Calculated properties

- Si(110), with one F on each top Si atom, etch step (*Si)(*SiF)SiF2 + HF(g) → (*Si)SiF3 + *SiHF (HF breaking the Si-Si chain bond; once the site has reacted with 1 F2), 1.25 nm² cell: transition-state theory on r2SCAN+rVV10 (remark: this method missed its lab check on barriers) base-10 logarithm of the reaction rate in s⁻¹ per unoccupied site, starting from the gaseous reactant at 1 Torr and 25 °C -16.7, base-10 logarithm of the reaction rate in s⁻¹ per unoccupied site, starting from the gaseous reactant at 1 Torr and 250 °C -8.4, base-10 logarithm of the reaction rate in s⁻¹ per unoccupied site, starting from the gaseous reactant at 1 Torr and 600 °C -4.0, common logarithm of the rate coefficient in s⁻¹ for crossing the barrier from the adsorbed state at 25 °C -12.0, common logarithm of the rate coefficient in s⁻¹ for crossing the barrier from the adsorbed state at 250 °C -1.8, common logarithm of the rate coefficient in s⁻¹ for crossing the barrier from the adsorbed state at 600 °C 3.5
- low-cristobalite SiO₂(101) carrying 4.9 single silanol (≡Si–OH) sites per nm², etch step (*O)2SiCl2 + HF(g) → (*O)SiCl2F + *OH (HF breaking the Si-O back bond; once the site has reacted with 1 HCl), 1.63 nm² cell: transition-state theory on r2SCAN+rVV10 (remark: this method missed its lab check on barriers) base-10 logarithm of the reaction rate in s⁻¹ per unoccupied site, starting from the gaseous reactant at 1 Torr and 250 °C -7.3, base-10 logarithm of the reaction rate in s⁻¹ per unoccupied site, starting from the gaseous reactant at 1 Torr and 600 °C -3.4, common logarithm of the rate coefficient in s⁻¹ for crossing the barrier from the adsorbed state at 25 °C -14.6, common logarithm of the rate coefficient in s⁻¹ for crossing the barrier from the adsorbed state at 250 °C -3.2, common logarithm of the rate coefficient in s⁻¹ for crossing the barrier from the adsorbed state at 600 °C 2.9